First-principles data

r2SCAN and r2SCAN+rVV10 gives B2 BaTe a highest polar longitudinal frequency of 133 cm-1.
r2SCAN+U and HSE06 gives the barium niobium vanadium oxide Ba$_{2}$NbVO$_{6}$ (I4/mmm, tetragonal) a highest polar longitudinal frequency of 713 cm-1.
r2SCAN meta-GGA gives Ca3HfZr2N6 (C2/m) a highest polar longitudinal frequency of 615 cm-1.
r2SCAN meta-GGA predicts that KIO3 (R3c) has a highest polar longitudinal frequency of 812 cm-1.